According to r²SCAN+rVV10, the reaction La-O-H* + GaMe3 → La-O-GaMe2* + CH4 (next cycle's ligand exchange; following O-H* + LaCp3 → O-La(C5H5)2* + CpH and then O-La(C5H5)2* + H2O → O-La(C5H5)(OH)* + CpH and then O-La(C5H5)(OH)* + H2O → O-La(OH)2* + CpH; the grafted La is bonded to two O and two OH of the surface) on α-cristobalite SiO2(101) with 4.9 single silanols per nm² (1.63 nm² cell) (remark: the starting surface has a lower form; charges from the smooth valence density) has a Bader charge of the reacting O atom at the transition state of -1.30 e, a Bader charge of the reacting H atom at the transition state of 0.43 e, a Bader charge of the reacting Ga atom at the transition state of 1.43 e and a Bader charge of the reacting C atom at the transition state of -0.34 e.